First-principles data

CaHfNi2 (space group P4/mmm), (110) surface, 4.5 Å film
functional: DFT (PBEsol)
density of states within about 0.2 eV of the Fermi level: 0.757 states/eV per atom

intermetallic V₃Cr₅ (space group P4/mmm)
functional: r2SCAN+rVV10
density of states within about 0.2 eV of the Fermi level: 0.593 states/eV per atom

intermetallic Ti₂TaCo₃(001) surface (space group Imma), 11.8 Å slab
functional: DFT (r2SCAN)
density of states within about 0.2 eV of the Fermi level: 0.942 states/eV per atom

lanthanum platinum antimonide (LaPt₃Sb) (space group I4mm)
functional: HSE12s
density of states within about 0.2 eV of the Fermi level: 0.448 states/eV per atom